DFT (r2SCAN) predicts that interstitial H in loosely packed, low-density amorphous InGaZnO4 (5.24 g/cm³) (charge +1, hydroxyl O bonded to Zn at 2.03, 2.08 and 2.10 Å, next O at 2.88 Å from H) (remark: a learned potential made the glass; this method's wavenumbers just missed their lab check) has an O-H stretching mode frequency (harmonic) of 3746 cm-1, an O–H bond distance of 0.966 Å and a Bader charge of H of 0.60 e.